Computed values

According to r2SCAN+rVV10, CoAlSe3 (space group R3m) has a bulk modulus of 47 GPa.
According to DFT (r2SCAN), CaNd6Sc7Te14 (space group R-3) has a bulk modulus of 59 GPa.
At the DFT (r2SCAN) level, CsSnBi (space group P-4m2) shows a bulk modulus of 10 GPa.
According to DFT (r2SCAN), KSr3Ti2Ta2O12 (space group P-4m2) has a bulk modulus of 191 GPa.
According to DFT (r2SCAN), O3-NaRhO2 (space group R-3m) has a bulk modulus of 135 GPa.
At the DFT (r2SCAN) level, SrCaCoN2 (space group C2/m) shows a bulk modulus of 52 GPa.
According to r2SCAN+rVV10, As4Te3S3 (space group P1) has a bulk modulus of 19 GPa.
According to r2SCAN+U, MgCoCrO4 (space group Imma) has a bulk modulus of 186 GPa.
At the DFT (r2SCAN) level, HfZrN2 (space group R-3m) shows a bulk modulus of 270 GPa.
At the r2SCAN+U level, kusachiite (Bi2CuO4) shows a bulk modulus of 61 GPa.
At the r2SCAN+rVV10 level, KTlIn2Te4 (space group I422) shows a bulk modulus of 25 GPa.
According to r2SCAN+U, Ni2O3 (space group P21/m) has a bulk modulus of 125 GPa.